Calculated properties

Within DFT (r2SCAN), an ordered alloy with B on 1 of 8 Al sites in AlN [P63mc] (wurtzite structure, neutral Al7BN8 cell of symmetry P3m1, in tension along [0001], other stresses relaxed) (remark: the structure may change to another form before the highest stress) is found to have a max. B-N interatomic distance at max. stress (zero-strain neighbor list) of 3.23 Å and a max. Al-N interatomic distance at max. stress (zero-strain neighbor list) of 2.27 Å.